GaAs (No. 216), ordered substitutional alloy with Mn occupying 1/8 of the Ga sites, Ga₇MnAs₈ (F4̄3m), uncharged cell, stretched in the [111] direction with all other strains free to relax by RPBE → true stress at 1% elongation 0.94 GPa, true stress at 2.5% elongation 2.26 GPa, true stress at 5% elongation 4.31 GPa, true stress at 7.5% elongation 6.16 GPa, true stress at 10% elongation 7.73 GPa, true stress at 12.5% elongation 8.91 GPa
Co (No. 194), [101̄0] tensile deformation with full transverse and shear relaxation by GGA-PBEsol (remark: past the first instability in PBEsol) → true stress at 27.5% elongation 31.0 GPa, true stress at 30% elongation 29.7 GPa
CoFe (Pm-3m), in tension along [100], other stresses relaxed by GGA-PBEsol → true stress at 1% elongation 1.57 GPa, true stress at 2.5% elongation 3.65 GPa, true stress at 5% elongation 6.65 GPa, true stress at 7.5% elongation 8.79 GPa, true stress at 10% elongation 10.1 GPa, true stress at 11.2% elongation 10.3 GPa
W (No. 229), ordered substitutional alloy with Be occupying 1/16 of the W sites, uncharged W₁₅Be ordered cell, symmetry Pm-3m, pulled along [100] under uniaxial stress by r²SCAN → true stress at 1% elongation 3.84 GPa, true stress at 2.5% elongation 9.08 GPa, true stress at 5% elongation 16.7 GPa, true stress at 7.5% elongation 22.1 GPa, true stress at 10% elongation 25.2 GPa, true stress at 12.5% elongation 26.7 GPa